First-principles data

We ran ωB97M-V//ωB97X-D3(BJ) on the reaction ZrF4(PH3)(g) + e⁻ → ZrF3(PH3)⁺(g) + F(g) + 2e⁻ (remark: not checked against measurements) and found that its 0 K thermochemical threshold energy is 12.92 eV.